Q: What does r2SCAN+D3(BJ) give for MnBr$_{2}$ (C2/m)?
A: The mean distance from the Br site to its 3 nearest neighbours is 2.681 Å.

Q: What does HSE06+D3 give for BiSeBr (P21/m)?
A: The mean distance from the Br site to its 3 nearest neighbours is 3.081 Å.